Compound; System; Functional; Remark; Result
Pca2₁ Hf0.5Zr0.5O2 with 6.25% Ce on the cation sites; (001) epitaxial film, biaxial strain of -2%, alloy modelled by one Hf15Zr15Ce2O64 SQS, spatially uniform switching via a tetragonal structure; LDA; "the same calculation in r2SCAN+rVV10 missed its lab check; real films switch at far lower fields"; "intrinsic coercive field from the path's steepest slope (forward) 11.7 MV/cm; intrinsic coercive field from the path's steepest slope (backward) 10.6 MV/cm"
elementary step RuH(PF3)* → RuH* + PF3* on the Ru/Si-terminated (110) surface of RuSi in the CsCl structure type; -; rev-vdW-DF2; -; "Ru-P distance in the transition state (breaking bond) 2.37 Å; magnitude of the transition state's imaginary frequency (rigid slab) 38 cm-1; net Bader charge on the adsorbate in the transition state -0.71 e; zero-point correction to the forward barrier -0.02 eV"
C in place of N at the 180° domain wall on (10-10) in wurtzite AlN; the zigzag inversion boundary IDB*, at -2% biaxial strain across the polar axis, charge -1, one defect per 92 Å² of wall, wall moving held flat; HSE06 on r2SCAN+rVV10 geometries; not checked against measurements; barrier for the same area of wall without the defect 3.769 eV
interstitial H near the SiO2/Si0.75Ge0.25(001) interface, with Si0.75Ge0.25 strained to match Si; 0.9 Å into the Si0.75Ge0.25 from interface 2, 2 Si neighbours at charge +1, 1 Si at charge -1; TASK; "one site in one model; the same calculation in HSE06 missed its lab check"; effective correlation energy U (charge 0) -0.28 eV
β-Si3N4 (0001) facet functionalized with NH2 at 6.0/nm² and NH at 6.0/nm²; "Hf atom (in C6H18HfN3; bonded to 3 N, and to 2 N of the surface) of the adsorbed product of the step N-Hf(NEtMe)3* + NH3 → N-Hf(NH2)(NEtMe)2* + HNEtMe (earlier: Hf(NEtMe)4 binds at N-H and loses NEtMe as HNEtMe), adsorbed at an areal density of 0.67/nm²"; PBEsol ΔSCF on r2SCAN+rVV10 geometries; "not checked against measurements; the product may have lower forms; less sure for a transition metal in a compound"; core-level Hf 4f7/2 binding-energy shift (relative to Hf bonded to 4 N in gaseous Hf(NEtMe)4) -1.03 eV
one adsorbed Pt atom on an Cu(111) substrate; -; RPBE; the same calculation in r2SCAN+rVV10 missed its lab check on metal adatoms; adsorption energy from the free atom (negative if bound) -3.832 eV
amorphous InGaO_x (In/Ga = 1/1); "H atom (neighbours In at 1.79 Å (which has 4 O); nearest O at 2.71 and 2.72 Å) at an O vacancy holding one H (charge -1; as H on metal; the missing O was bonded to 3 In; nearest metals In at 1.7 Å, In at 1.9 Å, In at 2.4 Å, Ga at 3.4 Å and In at 3.4 Å)"; HSE06 on r2SCAN geometries; "such values missed their lab check, which had only other elements; a learned potential made the glass; metals trap two of the electrons, and in HSE06 such forms are almost never as stable as charge +1"; "quadrupole coupling C_Q of ²H 0.050 MHz; field-gradient asymmetry η 0.18"
the gas-phase reaction Se(CF3)2 → Se(CF3) + CF3; -; r2SCAN-D4//PBE0-D3(BJ); -; bond dissociation enthalpy at 298 K 249.8 kJ/mol
3C-SiC (F-43m) with N on 1.56% of the C sites (7.6×10²⁰ cm⁻³); periodic array of neutral dopants, at the undoped r2SCAN lattice, no spin-orbit coupling; TASK on r2SCAN geometries; not checked against measurements; "Fermi level above the conduction band edge (undoped host with as many electrons in rigid bands) 0.450 eV; density of states at the Fermi level (undoped host with as many electrons in rigid bands) 2.7e+21 per eV per cm³"
adsorbate-free m-ZrO2(-111); etch step NF3(g) → 2 F (each on 1 Zr) + F (on 2 Zr) + N (on 1 O), which forms NO, where the NO is held as a cation (NF3 breaking its N-F bond), surface unit cell of 1.33 nm²; r2SCAN+rVV10; -; "Bader charge of the reacting Zr atom at the transition state 2.65 e; Bader charge of the reacting O atom at the transition state -1.17 e; Bader charge of the reacting N atom at the transition state 0.87 e; Bader charge of the reacting F atom at the transition state -0.48 e"
aqueous cleavage of the Si-N bond of SiF2-NH in the ring SiF2NH(SiH2NH)2 (a cluster model of silicon nitride) by F⁻; explicit solvation by 3 further H2O, 1 mol dm⁻³ etchant, by an associative mechanism; r2SCAN-D4/SMD//B3LYP-D4; "this method missed its lab check; ωB97M-V's Si-N barriers are far below those from measured etch rates"; "Gibbs energy barrier at 25 °C (largest rise from the reactants or any minimum reached first) 70.5 kJ/mol; log10 of the Eyring rate per bond in s⁻¹ (25 °C, 1 mol/L of etchant) 0.4"
gas-phase reaction cyclo[CH(SiI3)CHCHCHCH] → Cp + SiI3; -; optB88-vdW//PBE0-D3(BJ); not checked against measurements; reaction enthalpy at 298 K 249.1 kJ/mol
hcp Ru(0001) / 4 atomic planes of bcc Ta(110) / CsCl-type NiAl(110) junction; stacking sequence from the bottom, 15:12:8 surface-cell match, coherency strain at most 2.5%, relative azimuthal rotation of close-packed rows between neighbours 4° then 4°; r²SCAN; "this method missed its lab check; an idealized interface"; "work of adhesion (between the lower Ru and the Ta) 5.28 J/m²; work of adhesion (between the Ta and the upper NiAl) 3.62 J/m²"
the reaction CH2NC(CH3)NCH* → CHNC(CH3)NCH* + H* on Al/Co-terminated CoAl(110); -; harmonic transition-state theory on rev-vdW-DF2; this method missed its lab check on barriers; "log10 of the forward rate constant in s⁻¹ (200 °C) 11.4; log10 of the forward rate constant in s⁻¹ (300 °C) 11.7; log10 of the forward rate constant in s⁻¹ (400 °C) 12.0; log10 of the backward rate constant in s⁻¹ (300 °C, per site at unit coverages) 7.3"
C substituting for Si at the coincidence interface of Si-terminated CoSi2(111) with Ti(0001); one solute atom per 0.86 nm², matched at 7:12 surface cells, rotated by 10.9°, Ti strained by -2.2% and -2.2%; r²SCAN; "this method missed its lab check; an idealized interface, with no sites tried inside the Ti; the partner has distorted; the fracture surfaces are metastable; the host has moments that may be an artifact; the interface was relaxed in a higher electronic state; a lower, rearranged form isn't counted; the conductor would break within itself first"; "Rice-Wang change in the work of separation per solute atom (negative if embrittling) (solute on the Ti fracture surface) 0.27 eV; change in the work of separation per area (solute on the Ti fracture surface) 0.05 J/m²"
gas-phase reaction PBr → P + Br; -; a collision-limit estimate on PBE0-D3(BJ); not checked against measurements; "log10 of an upper bound on the high-pressure rate constant in s⁻¹ (200 °C) -16.6; log10 of an upper bound on the high-pressure rate constant in s⁻¹ (300 °C) -11.1; log10 of an upper bound on the high-pressure rate constant in s⁻¹ (400 °C) -7.3"
layer of adsorbed C2H5C5H4 on a Ru(10-15) slab; 1.35 nm² surface supercell; r2SCAN+rVV10//rev-vdW-DF2; "not checked against measurements; a forced packing, past saturation"; "mean formation energy per adsorbate (3.7 per nm², against CH4(g) and H2(g)) 6.05 eV; mean formation energy per adsorbate (4.4 per nm², against CH4(g) and H2(g)) 6.63 eV"
fcc Rh(111) with one adsorbed Rh atom per cell; in-plane cell area 100 Å²; LAK + Boltzmann transport; the same calculation in r2SCAN missed its lab check; "diffuseness 1 - p of electron scattering (share of drift momentum lost, 0 if specular) 0.834; added resistivity times thickness per surface of a thick film 4.32 μΩ cm nm; diffuse-scattering cross-section per defect 18.0 Å²; rise in resistivity times thickness over the clean surface's, scaled to one defect per nm² 0.93 μΩ cm nm"
model 2 of the SiO2/Si(001) interface; "Si atom (bonded to 1 O at 1.61 Å, 1 Cl at 2.26 Å and 2 Si at 2.39 to 2.40 Å; bonded to the added Cl; 1.5 Å into the Si from the interface) at a regular Si-Si bond with added Cl (charge +1; 1.5 Å into the Si from the interface) in a stack"; HSE06 ΔSCF; "atoms' shifts narrowly missed their lab check; one small model of the interface; the named bond stays whole, and another breaks; the frozen core made Si's shifts 12% too large in test molecules"; core-level Si 2p binding-energy shift (relative to the mean line inside the Si without the defect) 2.55 eV
the reaction AlClI* → AlCl* + I* on Al/Rh-terminated RhAl(110); -; r2SCAN+rVV10//rev-vdW-DF2; "the same calculation in rev-vdW-DF2 missed its lab check; a pose with a barely broken bond is lower; DFT didn't follow the whole path"; activation barrier from the adsorbed reactant 0.00 eV
Si–N bond cleavage by aqueous HF2⁻ in the silicon nitride cluster model Si(NHSiH3)2(NH2)-NH2; explicit solvation by 3 further H2O, 1 mol dm⁻³ etchant, by an associative mechanism; LC-ωPBE-D3(BJ)/SMD//B3LYP-D4; this method missed its lab check; "Gibbs energy of the reactant complex relative to the separated reactants (25 °C) 17.6 kJ/mol; Gibbs energy of the first transition state relative to the separated reactants (Si-F forms, 25 °C) 35.6 kJ/mol; Gibbs energy of the first intermediate relative to the separated reactants (adduct, 25 °C) -20.6 kJ/mol; Gibbs energy of the second intermediate relative to the separated reactants (adduct, 25 °C) -20.1 kJ/mol; Gibbs energy of the second transition state relative to the separated reactants (Si-N breaks, 25 °C) -3.4 kJ/mol; Gibbs energy of the product complex relative to the separated reactants (25 °C) -42.3 kJ/mol"
fragmentation of gas-phase RhH(CO)4⁺ to CO⁺ and neutral RhH(CO)3; -; ωB97M-V//ωB97X-D3(BJ); not checked against measurements; dissociation energy at 0 K 6.97 eV
GaN; Li_Ga defect, charge +1, spin 3/2, about Cs symmetry, nucleus: Ga with 4 N at 1.93 to 1.95 Å, 1.95 Å from the atom with the most spin, mean of 2 alike; HSE; "a lower, rearranged state exists; the ground state is unsure"; "quadrupole coupling eQVzz/h of ⁶⁹Ga 15.0 MHz; field-gradient asymmetry η 0.17; net spin on the atom (in its Voronoi cell) -0.005 electrons; net s spin on the atom (in its PAW sphere) -0.006 electrons; net p spin on the atom (in its PAW sphere) -0.007 electrons; net d spin on the atom (in its PAW sphere) 0.011 electrons"
a-InGaZnO (In:Ga:Zn = 5:1:3); "O atom (bonded to 1 In, 1 Ga and 1 Zn; 1.89 Å from the defect) at an O vacancy holding two H (charge +2; as one H on metal and a hydroxyl; the missing O was bonded to 3 In and 1 Ga; nearest metals Ga at 1.8 Å, In at 2.3 Å, In at 2.3 Å, In at 2.3 Å and In at 3.5 Å)"; HSE06 on r2SCAN geometries; "such values missed their lab check; a learned potential made the glass"; quadrupole coupling C_Q of ¹⁷O 4.95 MHz